Computed values

r²SCAN+D4 gives Mg₂CdZn₃S₆ in #156 a computed min. direct gap of 2.529 eV.
HSE06 gives SrSnF₆ in #225 a computed band gap of 8.04 eV.